When La_Ga in Ga7AlAs8 (space group F-43m, cubic) (chemically ordered alloy, 4a site, 4 As neighbors, mean bond length 2.46 Å) is calculated with DFT-r2SCAN, the Bader charge of the La atom in charge state 0 is 1.58 e.